At the DFT-r2SCAN level, tetragonal Ta3Ga2 [P4/mbm] shows a number of electrons in occupied 5d states per Ta atom of 4.0, a band center ε_5d − EF of occupied Ta states of -2.12 eV, a number of electrons in occupied 4s states per Ga atom of 1.0, a band center ε_4s − EF of occupied Ga states of -7.59 eV, a number of electrons in occupied 4p states per Ga atom of 2.4 and a band center ε_4p − EF of occupied Ga states of -3.40 eV.
According to DFT-r2SCAN, Mg8RhAg2 [Immm] has an unscreened intraband plasma energy of 5.38 eV, a minimum principal-axis bare plasma energy ħω_p,min of 4.19 eV, a lowest plasmon frequency of 11.15 eV, a Q_LSP (−ε′/ε″) at 633 nm of 0.29, a solar absorptance αs (opaque) of 28 % and a visible light transmission (VLT) through a 10 nm film of 22 %.
At the r²SCAN+rVV10 level, rhombohedral Na4Dy3ErSe8 [R-3m] shows an ab-plane hole mass of 0.54 m_0 and a c-axis hole effective mass of 2.8 m_0.
At the DFT-r2SCAN level, orthorhombic Ce2Ni3Si5 [Ibam] shows an elastic stiffness C44 of 94.0 GPa, an elastic stiffness C55 of 93.9 GPa and an elastic stiffness C66 of 105 GPa.
According to DFT-r2SCAN, CaSbF5 [Cc] has a number of electrons in occupied 5s states per Sb atom of 1.7, a barycentre of the filled part of the Sb 5s band referenced to the valence band edge Ev of -4.95 eV, a number of electrons in occupied 5p states per Sb atom of 1.1, a barycentre of the filled part of the Sb 5p band referenced to the valence band edge Ev of -3.96 eV, a number of electrons in occupied 2p states per F atom of 5.7 and a barycentre of the filled part of the F 2p band referenced to the valence band edge Ev of -3.33 eV.
At the DFT-r2SCAN level, rhombohedral Sr2Cu12Zn5 [R-3m] shows a Bader partial charge averaged over Sr sites of 1.35 e, a Bader partial charge averaged over Cu sites of -0.25 e and a Bader partial charge averaged over Zn sites of 0.05 e.
At the DFT-r2SCAN level, orthorhombic Pt4Cu5Ag [Pmmm] shows a principal EFG component Vzz at the Ag site of -6.27 ×10²¹ V/m² and a silver electric field gradient (EFG) asymmetry parameter of 0.28.
According to r²SCAN+rVV10, monoclinic C13H12BrN3O4 [Cc] has a Bader partial charge averaged over C sites of 0.36 e, a Bader partial charge averaged over H sites of 0.09 e, a Bader partial charge averaged over O sites of -0.85 e, a Bader partial charge averaged over N sites of -0.75 e and a Bader partial charge averaged over Br sites of -0.08 e.
At the DFT-r2SCAN level, trigonal KAgIrF6 [P312] shows an ab-plane hole mass of 35 m_0.
According to DFT-r2SCAN, cubic ordered Sr0.5Ca0.5Pt2 [F-43m] has a theoretical band gap with SOC of 0.00 eV.
According to r²SCAN+rVV10, monoclinic K2Ba2US6 [C2/m] has a barycentre of the filled part of the U 5f band referenced to the valence band edge Ev of -0.98 eV, a number of electrons in occupied 3p states per S atom of 4.9 and a barycentre of the filled part of the S 3p band referenced to the valence band edge Ev of -1.32 eV.
At the DFT-HSE06 level, monoclinic YCrF5 [P21/c] shows a highest Cr on-site moment magnitude within atom-centered spheres of 3.07 μB.
At the r²SCAN+rVV10 level, orthorhombic RbDy2Ag3Te5 [Cmcm] shows a me* along a of 0.23 m_0, an electron m* (∥ c) of 1.2 m_0 and an electron effective mass me* along the b direction of 1.5 m_0.
According to DFT-r2SCAN, La3YAl4 [P4/mmm] has a ρλ along the worst axis of 54.6 ×10⁻¹⁶ Ω m².
According to r²SCAN+rVV10 shifted to the HSE06 gap, monoclinic C4H4Li2O6 [C2] has a static index of refraction (electronic only) of 1.58, an electronic part of the relative permittivity (εel) of 2.50, an index of refraction n for 589 nm light of 1.59, a long-wavelength birefringence of 0.188, a 589 nm birefringence of 0.198 and a reciprocal dispersive power of 60.
According to DFT-r2SCAN, rhombohedral Na3Np3ZrS8 [R-3m] has a Zr–S nearest-neighbor distance of 2.60 Å, a Np–S nearest-neighbor distance of 2.79 Å and a Na–S nearest-neighbor distance of 2.92 Å.
At the DFT-r2SCAN level, α-quartz-type BAsO4 shows an energy separation between the two highest valence bands of 0.00 eV.
At the DFT-r2SCAN level, cubic ScPdZn3 [Pm-3m] shows a L* value of 78, a CIE 1976 a* coordinate of 5, a CIE 1976 b* coordinate of 15 and a metric chroma C*ab of 15.
According to r²SCAN + SOC, tetragonal Na2AgNbS4 [I-42m] has a spin splitting ΔEVB of 0.00 meV, a valence-band spin-splitting coefficient α of 0.08 eV Å and a spin splitting of the conduction band of 0.00 meV.
According to DFT-r2SCAN, hexagonal La2NiSi3 [P6/mmm] has a real part of the dielectric constant at a wavelength of 633 nm of 6.2 and an imaginary relative permittivity (2nk) at 633 nm of 17.
According to DFT-r2SCAN, tetragonal Mg2HfFeRh4 [P4/mmm] has a DOS(EF) of 0.19 per eV per atom.
According to DFT-r2SCAN, rhombohedral AuZn6Ga12 [R-3] has a mean atomic volume of 17.7 Å³/atom.
At the DFT-r2SCAN level, ZrAu2Zn8 [Immm] shows a ρλ along the worst axis of 35.6 ×10⁻¹⁶ Ω m².
At the DFT-r2SCAN level, CaZn4Si3 [P4/mmm] shows an average volume of calcium atoms by Bader partitioning of 13.8 Å^3, an average volume of zinc atoms by Bader partitioning of 15.4 Å^3 and an average volume of silicon atoms by Bader partitioning of 21.2 Å^3.
According to DFT-HSE06, orthorhombic Cs2UF8 [Imm2] has a theoretical Eg^dir of 4.65 eV, a theoretical band gap with SOC of 4.09 eV and a theoretical spin-orbit-corrected direct band-gap energy of 4.09 eV.
According to DFT-r2SCAN, monoclinic Na3Ca2PaO6 [C2/m] has a Bader partial charge averaged over Na sites of 0.87 e, a Bader partial charge averaged over Ca sites of 1.54 e, a Bader partial charge averaged over Pa sites of 2.81 e and a Bader partial charge averaged over O sites of -1.41 e.
According to r²SCAN shifted to the HSE06 gap, 21R-SiC [R3m] has an energy at which direct absorption first reaches 1 per micrometre of 4.38 eV, a theoretical absorption onset energy minus bandgap of 1.65 eV, an energy at which direct absorption first reaches 10 per micrometre of 5.72 eV, an α_dir(589 nm) of 0.00 per μm and a photovoltaic efficiency limit of a 0.5 μm film from direct optical transitions of 0.0 %.
At the DFT-r2SCAN level, orthorhombic Cu6Au5Sb [Immm] shows a DOS(EF) of 0.29 per eV per atom.
According to r²SCAN+U, triclinic Ba2Mn2TiSi2O9(PO4) [P-1] has a Bader partial charge averaged over Ba sites of 1.67 e, a Bader partial charge averaged over Mn sites of 1.70 e, a Bader partial charge averaged over Ti sites of 2.40 e, a Bader partial charge averaged over Si sites of 3.32 e, a Bader partial charge averaged over P sites of 3.86 e and a Bader partial charge averaged over O sites of -1.51 e.
At the r²SCAN+rVV10 level, tetragonal Ag2SiTe4 [I-42m] shows an E_form of 0.02 eV per atom.
At the DFT-r2SCAN level, monoclinic ZrTiMn11 [Cm] shows a Bader partial charge averaged over Zr sites of 1.40 e, a Bader partial charge averaged over Ti sites of 1.03 e and a Bader partial charge averaged over Mn sites of -0.22 e.
According to r²SCAN+rVV10, rhombohedral K2NaScI6 [R3] has a Bader partial charge averaged over K sites of 0.85 e, a Bader partial charge averaged over Na sites of 0.86 e, a Bader partial charge averaged over Sc sites of 1.83 e and a Bader partial charge averaged over I sites of -0.73 e.